Within PBEsol, SnGeSi2O8 in Cmm2 (+1.6% biaxial strain in the (100) plane, other dimensions held) is found to have a conduction-band effective mass of 0.28 m_0.